Calculated properties

Task: estimate the r2SCAN+rVV10//rev-vdW-DF2 result for CCHCHC adsorbed on Mo(110) (remark: the same calculation in rev-vdW-DF2 missed its lab check).
Answer: formation energy (against CH4(g) and H2(g)) 3.38 eV

Task: estimate the B3LYP-D4/C-PCM with no outer waters result for aqueous [Mn(NH3)6]³⁺ (octahedral, quintet).
Answer: N-H bond length of the most positive H 1.026 Å, zero-point energy 608.4 kJ/mol, harmonic wavenumber of the symmetric stretch of the bonds to Mn 436 cm-1 and coordination number of Mn 6

Task: estimate the HSE06 result for F on O's site in free-standing monolayer SnO (remark: such values missed their lab check).
Answer: transition level above valence band (+1/0) 2.37 eV, transition level below conduction band (+1/0) 1.62 eV, transition level relative to the vacuum level (+1/0) -3.73 eV, transition level above valence band (0/-1) 2.97 eV, transition level below conduction band (0/-1) 1.02 eV and transition level relative to the vacuum level (0/-1) -3.13 eV

Task: estimate the harmonic transition-state theory on r2SCAN+rVV10//rev-vdW-DF2 result for the reaction AlH2Cl* → AlH2* + Cl* on W(110) (remark: the same calculation in rev-vdW-DF2 missed its lab check on barriers; the barrier may be far too high, as the path may not begin at the reactant's lowest pose).
Answer: log10 of the forward rate constant in s⁻¹ (200 °C) 4.4, log10 of the forward rate constant in s⁻¹ (300 °C) 5.8, log10 of the forward rate constant in s⁻¹ (400 °C) 6.8, log10 of the backward rate constant in s⁻¹ (300 °C, per site at unit coverages) 6.3 and log10 of the reaction probability per collision from the gas (300 °C) 0.0

Q: What does PBEsol on HSE06 geometries give for Ir on the Ga site (IrGa) in ZnGaInO4 [P2/m] (Ga and Zn ordered in rows, charge +3, spin 1/2, about Cs symmetry, nucleus: Ga with 4 O at 1.85 to 1.94 Å, 3.24 Å from the atom with the most spin)?
A: The quadrupole coupling eQVzz/h of ⁶⁹Ga is 15.9 MHz and the net spin on the atom (in its Voronoi cell) is 0.000 electrons.

Q: What does r2SCAN give for a Zn atom (bonded to 4 O; 3.61 Å from the defect) at an O vacancy holding one H (charge -1; as H on metal; the missing O was bonded to 1 In, 1 Ga and 2 Zn; nearest metals Ga at 1.5 Å, Zn at 1.9 Å, Zn at 2.6 Å, In at 2.7 Å and Ga at 3.6 Å) in amorphous In-Ga-Zn oxide (In:Ga:Zn = 1:3:2) (remark: not checked against measurements; a learned potential made the glass; it may ionize in a larger cell; metals trap two of the electrons, and in HSE06 such forms are almost never as stable as charge +1; without the cell's charged background, about 0.2 eV higher per unit of positive charge; with the core hole its sign may differ)?
A: The initial-state Zn 1s binding-energy shift (relative to its element's mean in the defect-free film) is -0.13 eV and the initial-state Zn 1s binding-energy shift (relative to the same atom without the defect) is -0.26 eV.

Q: What does PBEsol ΔSCF on r2SCAN+rVV10 geometries give for a C atom (bonded to 3 H and Al; C-Al 1.94 Å) of intact adsorbed AlMe2(OiPr) on dehydrated a-SiO2 (strained, exposed Si sites, 1.4 free OH nm⁻²) (adsorbed at an areal density of 0.69/nm²) (remark: its lab check passed, but had no case like this; one small patch, and a learned potential made the glass; the surface is metastable, as it has a lower form; at best metastable, as a reacted form is lower)?
A: The core-level C 1s binding energy (from the vacuum level of the adsorbate-free surface, calibrated to one measured line) is 288.85 eV.

Q: What does HISS give for Zn on the Ga site (ZnGa) in wurtzite GaN (spin magnetic moments of 1 and 0 μB in charge states 0 and -1, respectively) (remark: such barriers missed their lab check, and real ones can be far lower)?
A: The classical capture barrier from the configuration-coordinate curves (electron capture at charge 0) is 1.52 eV.

Task: estimate the r2SCAN on r2SCAN+rVV10 geometries result for a surface Hf atom (bonded to 6 O, and to N of the adsorbate; 1.8 Å below the adsorbate-free surface's top heavy atom; one of 2 alike) beside reacted Sn(NMe2)4 (turned into C8H25N4Sn (with H from the slab, on Hf and O)) on hydroxylated m-HfO2(-111) with terminal and bridging OH coverages of 2.3 and 2.3 nm⁻² (adsorbed at an areal density of 0.76/nm²) (remark: other products may be lower).
Answer: Bader charge of Hf (ground state) 2.64 e and Bader charge of Hf (with the core hole, counting its charge) 2.76 e

Task: estimate the r2SCAN result for an O atom (neighbours Ga at 1.87 Å (which has 4 O), Zn at 1.96 Å (4 O), In at 2.17 Å (6 O), Zn at 2.24 Å (5 O)) in amorphous 1:3:6 indium-gallium-zinc oxide (quenched sample no. 3, free of defects) (remark: not checked against measurements; a learned potential made the glass).
Answer: initial-state O 1s binding-energy shift (relative to its element's mean in the defect-free film) 0.09 eV

Task: estimate the r2SCAN + a Boltzmann size-effect model result for H-phase AlTi2C ((11-20) single crystal, in-plane transport perpendicular to [1-100], fully diffuse surface scattering (p = 0)) (remark: not checked against measurements; its bulk resistivity comes from a calculation that missed its lab check).
Answer: thin-film resistivity at 295 K (5 nm thick) 60.8 μΩ cm, thin-film resistivity at 295 K (10 nm thick) 48.4 μΩ cm and thin-film resistivity at 295 K (20 nm thick) 40.7 μΩ cm

Q: What does r2SCAN-D4//PBE0-D3(BJ) give for the gas-phase reaction Al(CH3)2I → Al(CH2)I + CH4 (remark: the same calculation in ωB97M-V missed its lab check on main-group barriers)?
A: The activation enthalpy at 298 K (one step) is 313.4 kJ/mol.

Task: estimate the ωB97M-V//ωB97X-D3(BJ) result for gaseous Ti(O)H (name: hydridooxotitanium) (remark: not checked against measurements; unsure, as CCSD(T) disagrees).
Answer: vertical ionization energy 8.22 eV

Q: What does RPBE//rev-vdW-DF2 give for the reaction O2* → 2 O* on Ru(0001) precovered with 1.9 (EtCp) per nm² (1.59 nm² cell) (remark: an adsorbed state may be short-lived; no saddle, as the path falls straight to the products)?
A: The energy of the proposed path's top above the adsorbed reactant is 0.34 eV.

Task: estimate the DD-RSH-CAM result for W at an interstitial site (W_i) in ordered Hf0.5Zr0.5O2 [Cmmm].
Answer: distance from the W atom to its nearest neighbour, O (charge 0) 2.13 Å, distance from the W atom to its nearest neighbour, O (charge -2) 2.12 Å and distance from the W atom to its nearest neighbour, O (charge -4) 2.13 Å

Task: estimate the HSE06 + one-dimensional multiphonon theory result for Ru on the Al site (RuAl) in α-Al2O3 (spin magnetic moments of 3 and 2 μB in charge states +2 and +1, respectively) (remark: depends on where the coupling is taken; such values missed their lab check badly, and real capture can be far faster).
Answer: direct multiphonon capture cross-section at 300 K (hole capture at charge +1) 5.7e-20 cm², direct multiphonon capture cross-section at 150 K (hole capture at charge +1) 7.4e-21 cm², direct multiphonon capture cross-section at 450 K (hole capture at charge +1) 1.5e-19 cm², direct multiphonon capture coefficient at 300 K (hole capture at charge +1) 4.5e-13 cm³/s and activation energy of the capture cross-section near 300 K (hole capture at charge +1) 0.07 eV

Task: estimate the r2SCAN result for polar orthorhombic (Pca21) ZrO2 with Gd on 6.25% of the cation sites and compensating vacancies on 1.56% of the O sites ((111) epitaxial film, biaxial strain of -2%, alloy modelled by one Zr30Gd2O63 SQS, spatially uniform switching by oxygen transit through the metal planes, via Pbcm) (remark: not checked against measurements; the polar phase is strongly distorted).
Answer: switching barrier 153.7 meV per formula unit, energy of the reversed state relative to the start, with the dopants left in place 32.6 meV per formula unit and spontaneous polarization (half the charge switched along c) 75.1 μC/cm²

Task: estimate the rev-vdW-DF2//r2SCAN+rVV10 result for the removal of one surface atom as SiF2(g) on partially F-substituted Si(110):H (one H per top Si atom, 7.2 H nm⁻² exchanged for F) (surface area of 1.25 nm² per cell) (remark: not checked against measurements; an upper bound).
Answer: removal energy (at the easiest site found, with any ligands taken from the surface) 3.08 eV

Task: estimate the PBE0-D3(BJ) result for gaseous ZnCl(OPh).
Answer: Zn-Cl distance (centre to ligand) 2.061 Å, Zn-O distance (centre to ligand) 1.768 Å, intrinsic atomic orbital charge on the central Zn 1.39 e and Bader charge on the central Zn 1.19 e

Q: What does r2SCAN-D4/SMD//B3LYP-D4 give for the aqueous cleavage of the Si-Si bond of SiF-Si under the dimer of a nine-atom cage cut from Si(100) and capped with H (a cluster model of silicon) by HF (1 M etchant, 3 more waters treated explicitly, associative channel) (remark: this method missed its lab check; the change with temperature is unreliable)?
A: The log10 of the Eyring rate per bond in s⁻¹ (80 °C, 1 mol/L of etchant) is -0.7.

Q: What does harmonic transition-state theory on optB88-vdW//rev-vdW-DF2 give for CH3CHCH_ads → CH3CCH_ads + H_ads on silicon-terminated TaSi2(10-12) (remark: the same calculation in rev-vdW-DF2 missed its lab check on barriers)?
A: The log10 of the forward rate constant in s⁻¹ (200 °C) is 5.9, the log10 of the forward rate constant in s⁻¹ (300 °C) is 7.0, the log10 of the forward rate constant in s⁻¹ (400 °C) is 7.8 and the log10 of the backward rate constant in s⁻¹ (300 °C, per site at unit coverages) is 6.3.

Q: What does r2SCAN+rVV10 give for a wurtzite Al0.67Sc0.33N(0001) thin-film capacitor with its top and bottom Rh(110) electrodes shorted together (sharp-interface monodomain model, 8 cation planes, ordered supercell with zigzag minority-cation chains, Rh (fcc, Fm-3m) strained to the film's in-plane cell) (remark: not checked against measurements)?
A: The mean out-of-plane polar cation-anion offset in the bulk is 0.50 Å.

Task: estimate the CCSD(T)//PBE0-D3(BJ) result for the gas-phase reaction AlH2(NEtMe) → AlH2(NHMe) + C2H4 (remark: not checked against measurements).
Answer: reaction enthalpy at 298 K 72.6 kJ/mol

Q: What does ωB97M-V//ωB97X-D3(BJ) give for the loss of Br⁻ from SnBr3 on gas-phase electron attachment to leave neutral SnBr2 (remark: not checked against measurements)?
A: The thermochemical threshold energy at 0 K is -1.85 eV.